Calculated properties

| compound | symmetry | system | theory | mass that the first step takes up as Zr [%] |
|---|---|---|---|---|
| U₅ON₃ | P2₁/m | species: Zr, start: crystal | r²SCAN | 11.0 |